Calculated properties

[CHGNet 0.3.0 (machine-learned potential)] Mg1 Te2 Zn1 (#156), -2.4% biaxial strain in the (0001) plane: E(ε) − E(0) = 4.642 meV per atom, average in-plane normal stress (+ tensile, − compressive) = -0.911 GPa
[MACE-MPA-0 (machine-learned potential)] Mo1 N2 Zr1 (#164), +2% uniaxial strain along [1-100]: E(ε) − E(0) = 3.322 meV per atom, axial stress under uniaxial loading (tensile positive) = 4.561 GPa
[MEAM (force field)] wurtzite aluminium nitride (#186), +1.6% uniaxial strain along [11-20]: E(ε) − E(0) = 1.199 meV per atom, axial stress under uniaxial loading (tensile positive) = 1.838 GPa
[r2SCAN] Cd1 Hg5 S6 (#6), -0.75% biaxial strain in the (001) plane (remark: doubtful: it includes the strain energy of another functional's geometry): E(ε) − E(0) = -1.596 meV per atom
[PET-OMat-S (machine-learned potential)] alpha-dititanium trioxide, +3% biaxial strain in the (0001) plane, other dimensions held: E(ε) − E(0) = 24.16 meV per atom, average in-plane normal stress (+ tensile, − compressive) = 11.46 GPa
[PET-MAD-S 1.6 (machine-learned potential)] In1 N7 Sc4 Y2 (#160), +1% biaxial strain in the (11-20) plane: E(ε) − E(0) = 3.153 meV per atom, average in-plane normal stress (+ tensile, − compressive) = 3.945 GPa
[PBE] As1 In4 N3 (#215), +2.25% uniaxial strain along [111], other dimensions held: E(ε) − E(0) = 4.130 meV per atom, axial stress under uniaxial loading (tensile positive) = 3.438 GPa
[PET-MAD-S 1.6 (machine-learned potential)] F5 Mg1 Sb1 (#14), +1.6% biaxial strain in the (010) plane: E(ε) − E(0) = 1.601 meV per atom, average in-plane normal stress (+ tensile, − compressive) = 1.152 GPa
[PET-OMat-S (machine-learned potential)] ZrO2 (P42/nmc), +3% biaxial strain in the (110) plane, other dimensions held: E(ε) − E(0) = 22.99 meV per atom, average in-plane normal stress (+ tensile, − compressive) = 9.684 GPa
[PBEsol] Ge1 Si3 (#115), +1.2% biaxial strain in the (100) plane: E(ε) − E(0) = 3.521 meV per atom, average in-plane normal stress (+ tensile, − compressive) = 2.271 GPa
[r2SCAN] Ca4 Ge1 N4 (#14), +3% biaxial strain in the (010) plane, other dimensions held: E(ε) − E(0) = 17.92 meV per atom, average in-plane normal stress (+ tensile, − compressive) = 5.767 GPa
[PBE+D3(BJ)] Hg2 S1 Se1 (#156), -2.4% biaxial strain in the (0001) plane: E(ε) − E(0) = 8.082 meV per atom, average in-plane normal stress (+ tensile, − compressive) = -1.886 GPa